DFT results

bare Mo(110), surface Mo atom (bonded to 10 Mo, and to C and O of the adsorbate; level with the adsorbate-free surface's top heavy atom; one of 2 alike) beside intact adsorbed CoCp(CO)2, coverage 0.89 per nm² / r2SCAN on r2SCAN+rVV10 geometries / Bader charge on Mo in the ground state 0.33 e / QTAIM charge of Mo in the presence of the core hole, including the hole's charge -0.12 e